First-principles data

grain-boundary diffusion of Ru along the Σ11 (113)[1-10] symmetric tilt boundary of fcc Cu / r²SCAN (remark: this method missed its lab check) / migration energy of the Ru–vacancy pair on Cu sites along [1-10] 0.63 eV / migration energy of the Ru–vacancy pair on Cu sites along [33-2] 1.09 eV